{"formula": "SrLaNiSn", "sg": "Pnma", "xc": "r2SCAN meta-GGA", "volume [Å³/atom]": 28.3}